Computed values

orthorhombic Ta<sub>2</sub>Ni<sub>3</sub>S<sub>8</sub> [Pbam], T = 600 K; r²SCAN; median group speed of heat-carrying modes in the direction of poorest heat conduction: 1.7 km s⁻¹; median heat-carrier lifetime in the least thermally conductive direction: 43 ps
orthorhombic AgMgPt<sub>2</sub>O<sub>6</sub> [Cmmm], T = 300 K; r²SCAN; median group speed of heat-carrying modes in the direction of poorest heat conduction: 2.1 km s⁻¹; median heat-carrier lifetime in the least thermally conductive direction: 16 ps
tetragonal TbBi<sub>2</sub>O<sub>4</sub>I [P4/mmm], T = 300 K; r²SCAN; v<sub>median</sub> of heat carriers along the axis of largest κ: 1.7 km s⁻¹; median heat-carrier lifetime in the most thermally conductive direction: 10 ps
NiAu2GaO6 [C2/c], at 300 K; r2SCAN+U; v<sub>median</sub> of heat carriers along the axis of largest κ: 2.2 km s⁻¹; median heat-carrier lifetime in the most thermally conductive direction: 20 ps
hexagonal AlTi<sub>4</sub>N<sub>3</sub> [P6<sub>3</sub>/mmc], T = 300 K; r²SCAN; v<sub>median</sub> of heat carriers along the axis of largest κ: 3.1 km s⁻¹; median heat-carrier lifetime in the most thermally conductive direction: 14 ps
monoclinic MnGeSe<sub>4</sub> [P2/m], T = 300 K; r2SCAN+rVV10; v<sub>median</sub> of heat carriers along the axis of largest κ: 2.1 km s⁻¹; median heat-carrier lifetime in the most thermally conductive direction: 13 ps
orthorhombic Ga<sub>2</sub>Te<sub>5</sub> [Cmc2<sub>1</sub>], T = 300 K; r2SCAN+rVV10; median group speed of heat-carrying modes in the direction of poorest heat conduction: 0.93 km s⁻¹; median heat-carrier lifetime in the least thermally conductive direction: 42 ps
triclinic FeV(PO<sub>4</sub>)<sub>2</sub>F<sub>2</sub> [P-1], T = 600 K; r2SCAN+U; median group speed of heat-carrying modes in the direction of poorest heat conduction: 1.7 km s⁻¹; median heat-carrier lifetime in the least thermally conductive direction: 1.3 ps
monoclinic Mg<sub>2</sub>NbN<sub>3</sub> [C2/c], T = 300 K; r²SCAN; median group speed of heat-carrying modes in the direction of poorest heat conduction: 2.7 km s⁻¹; median heat-carrier lifetime in the least thermally conductive direction: 21 ps
trigonal Ca<sub>2</sub>GeBr<sub>6</sub> [P-31m], T = 300 K; r2SCAN+rVV10; median group speed of heat-carrying modes in the direction of poorest heat conduction: 0.96 km s⁻¹; median heat-carrier lifetime in the least thermally conductive direction: 12 ps
K2PtC2 [P-3m1], at 300 K; r²SCAN; v<sub>median</sub> of heat carriers along the axis of largest κ: 6.1 km s⁻¹; median heat-carrier lifetime in the most thermally conductive direction: 8.1 ps
P2Se [P21/m], at 600 K; r2SCAN+rVV10; v<sub>median</sub> of heat carriers along the axis of largest κ: 2.4 km s⁻¹; median heat-carrier lifetime in the most thermally conductive direction: 4.8 ps
TlSe-type KInS2 [I4/mcm], at 300 K; r²SCAN; median group speed of heat-carrying modes in the direction of poorest heat conduction: 1.4 km s⁻¹; median heat-carrier lifetime in the least thermally conductive direction: 8.0 ps
monoclinic V<sub>3</sub>WSe<sub>8</sub> [Cm], T = 600 K; r2SCAN+rVV10; v<sub>median</sub> of heat carriers along the axis of largest κ: 2.2 km s⁻¹; median heat-carrier lifetime in the most thermally conductive direction: 13 ps
monoclinic KTbGeS<sub>4</sub> [P2<sub>1</sub>], T = 300 K; r2SCAN+rVV10; median group speed of heat-carrying modes in the direction of poorest heat conduction: 1.2 km s⁻¹; median heat-carrier lifetime in the least thermally conductive direction: 12 ps
trigonal AgWSbO<sub>6</sub> [P-31c], T = 600 K; r²SCAN; median group speed of heat-carrying modes in the direction of poorest heat conduction: 1.1 km s⁻¹; median heat-carrier lifetime in the least thermally conductive direction: 2.4 ps